Computed values

| Crystal | Symmetry | Theory | E_f [eV per atom] |
|---|---|---|---|
| Sn2Si5C | Cmm2, orthorhombic | DFT (PBEsol) | 0.34 |
| Pd2Zr | Fddd, orthorhombic | BEEF-vdW | -0.73 |